crystal & symmetry & case & theory & remark & result \\
\hline
trigonal La1 S3 Y1 & P3m1, no. 156 & +0.5% axial strain in the [112̄0] direction & DFT (LDA) & - & strain energy 0.053 meV per atom; uniaxial stress (tension positive) 0.147 GPa \\
trigonal S1 Se1 Zn2 & P3m1, no. 156 & -2% axial strain in the [112̄0] direction & DFT-PBEsol & - & strain energy 2.269 meV per atom; uniaxial stress (tension positive) -1.764 GPa \\
trigonal N2 Pb1 Si1 & P3m1, no. 156 & +1% biaxial strain parallel to (0001), zero out-of-plane strain & MACE-MPA-0+D3(BJ) (machine-learned potential) & - & strain energy 2.541 meV per atom; mean in-plane normal stress in the tension-positive convention 2.508 GPa \\
trigonal As3 B1 Ga2 & P3m1, no. 156 & biaxially strained by +2.4% in the (101̄0) plane & PBE+D3 & - & strain energy 12.13 meV per atom; mean in-plane normal stress in the tension-positive convention 3.824 GPa \\
trigonal Cd1 Hg1 S1 Se1 & P3m1, no. 156 & uniaxially strained by +1.5% along [112̄0], zero transverse strain & DFT-PBE & - & strain energy 1.099 meV per atom; uniaxial stress (tension positive) 0.989 GPa \\
rhombohedral Hg3 Mg5 S4 Se4 & R3m, no. 160 & biaxially strained by -1.5% in the (0001) plane & PET-OMAD-S (machine-learned potential) & - & strain energy 2.938 meV per atom; mean in-plane normal stress in the tension-positive convention -1.262 GPa \\
orthorhombic Ge1 Si2 W5 & Ima2, no. 46 & biaxially strained by -1.2% in the (100) plane & DFT-PBEsol & - & strain energy 7.289 meV per atom; mean in-plane normal stress in the tension-positive convention -6.425 GPa \\
α-Li₂O & - & +3.6% biaxial strain parallel to (001), zero out-of-plane strain & SevenNet-l3i5 (machine-learned potential) & - & strain energy 13.43 meV per atom; mean in-plane normal stress in the tension-positive convention 6.667 GPa \\
orthorhombic Ti2 W5 & Fmmm, no. 69 & -1% axial strain in the [100] direction & EAM (force field) & - & strain energy 1.486 meV per atom; uniaxial stress (tension positive) -2.902 GPa \\
rhombohedral Hg1 S1 Te1 Zn1 & R3m, no. 160 & uniaxially strained by +1.5% along [112̄0], zero transverse strain & Stillinger-Weber (force field) & - & strain energy 1.940 meV per atom; uniaxial stress (tension positive) 1.537 GPa \\
orthorhombic As1 Ga1 In1 P1 & Pmm2, no. 25 & biaxially strained by -1.5% in the (001) plane & DFT-PBE & - & strain energy 3.510 meV per atom; mean in-plane normal stress in the tension-positive convention -1.481 GPa \\
Cd3Zn5S8 & P3m1 & +3% uniaxial strain along [1-100] & SevenNet-l3i5 (machine-learned potential) & - & strain energy 3.650 meV per atom; uniaxial stress (tension positive) 1.765 GPa \\
monoclinic Cd1 Se2 Zn1 & Cm, no. 8 & biaxially strained by -1.6% in the (001) plane & Stillinger-Weber (force field) & - & strain energy 4.668 meV per atom; mean in-plane normal stress in the tension-positive convention -1.877 GPa \\
Ge2 S5 Sb1 Sc1 & - & 2D form, -2% in-plane biaxial strain & PET-MAD-S 1.6 (machine-learned potential) & - & strain energy 5.723 meV per atom; mean in-plane 2D stress (positive = tensile) -3.369 N/m \\
WMoO6 & P4mm & -0.8% uniaxial strain along [100] & DFT-PBE & - & strain energy 0.587 meV per atom; uniaxial stress (tension positive) -1.610 GPa \\
L1₁-ordered PtCu & - & -1% axial strain in the [0001] direction & PET-OMat-S (machine-learned potential) & - & strain energy 1.052 meV per atom; uniaxial stress (tension positive) -2.353 GPa \\
rhombohedral Cd1 O2 Zn1 & R3m, no. 160 & biaxially strained by +1.5% in the (101̄0) plane & DFT-PBE & - & strain energy 2.854 meV per atom; mean in-plane normal stress in the tension-positive convention 2.110 GPa \\
tetragonal La1 Na1 O6 Ti2 & I4̄2m, no. 121 & applied [110]–[001] shear of +4.5% & DFT-PBEsol & - & strain energy 6.699 meV per atom; τ 4.269 GPa \\
orthorhombic perovskite BaTiO₃ & - & biaxially strained by +1.2% in the (001) plane & PET-MAD-S 1.6 (machine-learned potential) & - & strain energy 3.700 meV per atom; mean in-plane normal stress in the tension-positive convention 3.706 GPa \\
cubic perovskite SrTiO₃ & - & +3% biaxial strain parallel to (001), zero out-of-plane strain & DFT-PBEsol & - & strain energy 26.26 meV per atom; mean in-plane normal stress in the tension-positive convention 11.32 GPa \\
L12 MnNi3 & Pm-3m & +1% biaxial strain in the (111) plane, other dimensions held & DFT-r2SCAN & doubtful: it includes the strain energy of another functional's geometry & strain energy -6.835 meV per atom \\
B2 NiAl & Pm-3m & +1.5% biaxial strain in the (111) plane & EAM (force field) & - & strain energy 5.501 meV per atom; mean in-plane normal stress in the tension-positive convention 5.033 GPa \\
cubic As3 Ga4 Sb1 & P4̄3m, no. 215 & -1.5% axial strain in the [110] direction & DFT-PBEsol & - & strain energy 1.707 meV per atom; uniaxial stress (tension positive) -1.503 GPa \\
trigonal Al5 As3 Ga1 P3 & P3m1, no. 156 & biaxially strained by +1% in the (0001) plane & PET-OMat-S (machine-learned potential) & - & strain energy 2.226 meV per atom; mean in-plane normal stress in the tension-positive convention 1.586 GPa \\
tetragonal C2 N2 Nb3 Ta1 & I4/mmm, no. 139 & -1.5% biaxial strain parallel to (001), zero out-of-plane strain & PET-OMat-S (machine-learned potential) & - & strain energy 12.79 meV per atom; mean in-plane normal stress in the tension-positive convention -12.83 GPa \\
tetragonal Cu6 In1 Sn1 & P4/mmm, no. 123 & biaxially strained by +0.5% in the (001) plane & PET-OMAD-S (machine-learned potential) & - & strain energy 0.214 meV per atom; mean in-plane normal stress in the tension-positive convention 0.490 GPa \\
trigonal H1 Si1 & P3̄m1, no. 164 & -3% biaxial strain parallel to (0001), zero out-of-plane strain & PET-MAD-S 1.6+D3(BJ) (machine-learned potential) & - & strain energy 13.10 meV per atom; mean in-plane normal stress in the tension-positive convention -4.444 GPa \\
WMo2S6 & Cm & +0.75% uniaxial strain along [010] & GFN1-xTB (tight binding) & doubtful: it relaxed to a cell whose proportions differ from the given one's by over 8% & strain energy 0.485 meV per atom; uniaxial stress (tension positive) 1.164 GPa \\
tetragonal Eu1 O4 Sr1 V1 & I4mm, no. 107 & -2% axial strain in the [100] direction & PET-OMat-S (machine-learned potential) & - & strain energy 1.698 meV per atom; uniaxial stress (tension positive) -2.348 GPa \\
cubic Hf3 Nb1 O8 & Pm3̄m, no. 221 & biaxially strained by +3% in the (001) plane & DFT-PBEsol & - & strain energy 34.15 meV per atom; mean in-plane normal stress in the tension-positive convention 17.23 GPa \\
monoclinic Hf1 Ir1 Si4 Ti2 & Pm, no. 6 & biaxially strained by +1.5% in the (001) plane & MACE-MPA-0 (machine-learned potential) & - & strain energy 3.689 meV per atom; mean in-plane normal stress in the tension-positive convention 2.569 GPa \\
Al1 As1 & - & biaxially strained by -1.5% in the (110) plane & GFN1-xTB (tight binding) & - & strain energy 3.671 meV per atom; mean in-plane normal stress in the tension-positive convention -1.774 GPa \\